{"compound": "clean Y₂O₃(111) (bixbyite, space group Ia-3)", "system": "surface Y atom (bonded to 5 O, and to O of the adsorbate; 0.8 Å below the adsorbate-free surface's top heavy atom) beside reacted hexafluoroacetylacetone (enol) (split into C5HF6O2 (on Y) and H (on O)), coverage 0.52 per nm²", "method": "r²SCAN ΔSCF on r²SCAN+rVV10 geometries", "remark": "its lab check passed, but had no case like this; other products may be lower; less sure for a transition metal in a compound", "XPS chemical shift of Y 3d5/2 from the substrate component [eV]": 0.46, "Y 3d5/2 core-level shift excluding final-state screening, relative to the same line of the substrate [eV]": 0.35, "relaxation contribution to the Y 3d5/2 chemical shift with respect to the substrate peak [eV]": 0.11}